Computed values

ScV2Ga4 (space group I4/mmm) by HSE06 hybrid DFT -> density of states within about 0.4 eV of the Fermi level 0.359 states/eV per atom
Pd2ZnSi2 (space group C2/m) by r2SCAN+D3(BJ)-ATM -> density of states within about 0.4 eV of the Fermi level 0.284 states/eV per atom
Ta13Mo3 (space group Amm2), Vac_{Ta}⁰ center (site 5 of 7), 32-atom cell by r2SCAN meta-GGA -> density of states within about 0.4 eV of the Fermi level 1.051 states/eV per atom
Sc4As2PS (space group Imma) by HSE06 hybrid DFT -> density of states within about 0.4 eV of the Fermi level 0.207 states/eV per atom
Zr4InN2 (space group Cmcm) by HSE06 hybrid DFT -> density of states within about 0.4 eV of the Fermi level 0.307 states/eV per atom
Ti5Te (space group Cmmm), O_{i}⁰ center, 36-atom cell by HSE06 hybrid DFT -> density of states within about 0.4 eV of the Fermi level 0.738 states/eV per atom
C15 TiCo2 by LAK -> density of states within about 0.4 eV of the Fermi level 1.300 states/eV per atom
NbMo2Rh (space group Ama2) by HSE06 hybrid DFT -> density of states within about 0.4 eV of the Fermi level 0.829 states/eV per atom